Computed values

Compound, Case, Theory, Remark, "EB(Cu 2p3/2) (EF = 0, calibrated to one experimental line) [eV]", Binding energy offset of the copper 2p3/2 photoemission peak from the substrate's own peak [eV], Initial-state Cu 2p3/2 chemical shift referenced to the substrate signal [eV], Core-hole screening contribution to the Cu 2p3/2 BE shift relative to the substrate signal [eV]
bare Cu(111), "surface Cu atom (bonded to 9 Cu, and to Se of the adsorbate; 0.1 Å above the adsorbate-free surface's top heavy atom) beside intact adsorbed H2Se, coverage 1.14 per nm²", r2SCAN ΔSCF on r2SCAN+rVV10 geometries, "its lab check passed, but had no case like this", 932.79, -0.02, 0.00, -0.02